Formula; Symmetry; System; Method; Remark; Result
Mn2Ga5(100); P4/mbm; film thickness 13.0 Å; DFT (LDA); -; "density of states within about 0.2 eV of the Fermi level 0.479 states/eV per atom; spin polarisation near the Fermi level -16.83 %; largest spin moment on one atom 2.691 μB"
KNaLaNbO5(100); P4/nmm; film thickness 11.5 Å; HSE12s; doubtful: it includes the strain energy of another functional's geometry; surface energy 0.81 J/m²
ScHfSn(100); P4/nmm; film thickness 8.4 Å; DFT-PBEsol; -; density of states within about 0.2 eV of the Fermi level 1.007 states/eV per atom
Ir8Co; I4/mmm; -; PBEsol+DMFT; -; "largest lasting moment of a d shell in the paramagnet 0.322 μB; largest instantaneous moment of a d shell 1.546 μB"
HfMoN; P3m1; substitutional P impurity at the N site, 1-in-9 replacement; DFT-r2SCAN; doubtful; substitution energy 1.05 eV
Au3Sn2(010); Fdd2; film thickness 7.0 Å; TM; doubtful: it includes the strain energy of another functional's geometry; surface energy 0.81 J/m²
V3W3Mo2(010); Immm; film thickness 8.7 Å; DFT-PBEsol; -; surface energy 3.21 J/m²
Pt9ZnIn2; P4/mmm; -; HSE12s; -; density of states within about 0.4 eV of the Fermi level 0.558 states/eV per atom